Within r²SCAN with HSE06 band edges, F_C in B₄C [Cm, no. 8] (lattice site of multiplicity 2 and Wyckoff letter a, bonded to 4 B, bond lengths averaging 1.56 Å) (remark: the host's gap may be too narrow) is found to have a (+1/-1) defect level above the top of the valence band of 1.83 eV and a (+1/-1) defect level below the bottom of the conduction band of 1.97 eV. Within HISS, P_O in monoclinic HfO₂ [P2₁/c, no. 14] (O site with Hf coordination number 3 and average bond distance 2.08 Å, supercell moment 0 μB for charge +3, 1 μB for charge +2, metastable atomic arrangement for charge +3) (remark: it has rearranged away from the named sites; one charge is never the lowest (negative U); this method missed its lab check) is found to have a (+3/+2) defect level above the top of the valence band of 3.70 eV and a (+3/+2) defect level below the bottom of the conduction band of 2.87 eV. Within r2SCAN meta-GGA, Hg_C in cubic diamond (C) (lowest-energy configuration for each charge state) (remark: the spin is unsure) is found to have a (0/-1) defect level above the top of the valence band of 2.35 eV, a pressure coefficient of the (0/-1) charge transition level with respect to the valence band edge of 3 meV/GPa and a d(EC − ET)/dp, 0/-1 level of 2 meV/GPa. Within DD-RSH-CAM, interstitial Cl in Si2ON2 [Cmc21] (remark: a lower state may be missing; a charge may not be stable; the host's gap may be too wide; this method missed its lab check) is found to have a (+1/0) defect level above the top of the valence band of 2.53 eV, a (+1/0) defect level below the bottom of the conduction band of 5.57 eV, a (0/-1) defect level above the top of the valence band of 2.71 eV and a (0/-1) defect level below the bottom of the conduction band of 5.40 eV. Within G₀W₀@r²SCAN + r²SCAN relaxation energies, B on Ga's site in α-Ga2O3 [R-3c] (remark: an unsure finite-size correction; the carriers may be the host's own; a charge may not be stable; the host's gap may be too narrow; the carriers probably lie mostly on the host's atoms; not converged with the cell's size; not checked against measurements) is found to have a (+4/+3) defect level above the top of the valence band of 0.52 eV. the N_Se substitution with a neighbouring V_Se on the far side of free-standing 1L 2H-WSe₂ was studied in r²SCAN+rVV10 (remark: such values missed their lab check), where its (+1/0) defect level above the top of the valence band equals 0.47 eV, its (+1/0) defect level below the bottom of the conduction band equals 1.23 eV, its (+1/0) charge transition level relative to the vacuum level equals -4.88 eV, its (0/-1) defect level above the top of the valence band equals 1.41 eV, its (0/-1) defect level below the bottom of the conduction band equals 0.29 eV and its (0/-1) charge transition level relative to the vacuum level equals -3.94 eV. Within dielectric-dependent range-separated hybrid r²SCAN, Nb on W's site in free-standing monolayer WSSe (Janus 2H) (remark: such values missed their lab check) is found to have a (0/-1) defect level above the top of the valence band of 0.89 eV, a (0/-1) defect level below the bottom of the conduction band of 1.87 eV and a (0/-1) charge transition level relative to the vacuum level of -5.22 eV. Within HSE06 hybrid DFT, interstitial O in a non-crystalline In-Ga-Zn mixed oxide (In:Ga:Zn = 3:1:1 by moles of metal) (site hosting a peroxo group at defect charge 0, one O having In neighbors at 2.23 and 2.26 Å, its partner In at 2.08 Å and Ga at 2.14 Å) (remark: a learned potential made the glass; not checked against measurements, and a related check on crystals missed; one site in one model) is found to have a (0/-2) defect level above the top of the valence band of 2.17 eV. Within HISS, Ta_Si in β-N₄Si₃ [P6₃/m, no. 176] (μ_tot(q = -2) = 1 μB, μ_tot(q = -3) = 0 μB) (remark: this method missed its lab check) is found to have a (-2/-3) defect level above the top of the valence band of 6.13 eV and a (-2/-3) defect level below the bottom of the conduction band of 0.50 eV. Cl_O in ferroelectric LiNbO₃ was studied in DD-RSH-CAM (remark: this method missed its lab check), where its (+1/0) defect level above the top of the valence band equals 5.15 eV and its (+1/0) defect level below the bottom of the conduction band equals 1.14 eV. Cr_Ga in GaInO₄Zn [P2/m, no. 10] (cation-ordered structure, total magnetic moment 1 μB for q = +2 and 2 μB for q = +1) was studied in HISS (remark: this method missed its lab check), where its (+2/+1) defect level above the top of the valence band equals 0.49 eV and its (+2/+1) defect level below the bottom of the conduction band equals 3.55 eV. B_Ta in B-O₅Ta₂ was studied in r²SCAN with HSE06 band edges (remark: a charge may not be stable; the host's gap is unsure; the carriers probably lie mostly on the host's atoms), where its (+3/+2) defect level above the top of the valence band equals 1.12 eV, its (+3/+2) defect level below the bottom of the conduction band equals 3.62 eV, its (+2/+1) defect level above the top of the valence band equals 1.15 eV and its (+2/+1) defect level below the bottom of the conduction band equals 3.59 eV.